Calculations on Sc3Bi2Te (#12) with r²SCAN+rVV10 (remark: metallic, and in good metals electrons carry most of the heat) yield a ratio of bulk to shear moduli (K/G) of 1.68, a longitudinal wave velocity of 4.08 km s⁻¹, a speed of sound (transverse waves) of 2.35 km s⁻¹, a Debye-averaged speed of sound of 2.61 km s⁻¹, a θD of 261 K and a lower limit of lattice thermal conductivity of 0.55 W/m·K.

Calculations on RhIr2Zn5 (#139) with r2SCAN (remark: metallic, and in good metals electrons carry most of the heat) yield a ratio of bulk to shear moduli (K/G) of 2.58, a longitudinal wave velocity of 4.84 km s⁻¹, a speed of sound (transverse waves) of 2.45 km s⁻¹, a Debye-averaged speed of sound of 2.74 km s⁻¹, a θD of 343 K and a lower limit of lattice thermal conductivity of 0.96 W/m·K.

With r²SCAN+rVV10, we obtain for C2H9BKN (#14) a ratio of bulk to shear moduli (K/G) of 2.14, a longitudinal wave velocity of 3.92 km s⁻¹, a speed of sound (transverse waves) of 2.10 km s⁻¹, a Debye-averaged speed of sound of 2.35 km s⁻¹, a θD of 330 K and a lower limit of lattice thermal conductivity of 1.0 W/m·K.

With r²SCAN+rVV10, we obtain for ordered Ca4Sb0.5As2.5 (#82) (remark: metallic, and in good metals electrons carry most of the heat) a ratio of bulk to shear moduli (K/G) of 2.11, a longitudinal wave velocity of 4.60 km s⁻¹, a speed of sound (transverse waves) of 2.48 km s⁻¹, a Debye-averaged speed of sound of 2.77 km s⁻¹, a θD of 279 K and a lower limit of lattice thermal conductivity of 0.61 W/m·K.